First-principles data

RPBE//rev-vdW-DF2 gives the reaction Mo(N(CH3)2)4(g) + 2 N2H4(g) → Mo(s) + 8 HCN(g) + 12 H2(g) (remark: this method missed its lab check, putting depositions too far uphill) an electronic energy of reaction of 10.65 eV, a reaction free energy at 200 °C with each gas at 1 bar of -3.52 eV, a reaction free energy at 300 °C with each gas at 1 bar of -5.83 eV and a reaction free energy at 400 °C with each gas at 1 bar of -8.18 eV.
ωB97X-D3(BJ) predicts that gaseous Ta(OMe)4⁻ (singlet, anion of: tetramethoxotantalum) has a ZPE correction of 4.503 eV.
HSE06 on r²SCAN geometries gives an O atom (bonded to 3 Ga; 2.80 Å from the defect) at an O vacancy (charge 0; the missing O was bonded to 2 In, 1 Ga and 1 Zn; nearest metals Ga at 1.4 Å, In at 2.0 Å, Zn at 2.5 Å, In at 2.7 Å and Zn at 3.2 Å) in amorphous form of InGaZnO4 (remark: such values missed their lab check; a learned potential made the glass) a C_Q(¹⁷O) of 5.28 MHz.
r²SCAN+rVV10 predicts that WF6 on O-terminated TiN(111), with 1 ML O in the next-layer N sites and 1/3 of the O atoms capped by H (coverage 1.08 × 10¹⁴ cm⁻², molecular state) (remark: an idealized termination) has a slab deformation energy of 0.11 eV, an adsorbate deformation energy of 0.21 eV, an interaction energy between the distorted adsorbate and distorted surface of -1.29 eV and an adsorption energy contribution from nonlocal vdW correlation of -0.27 eV.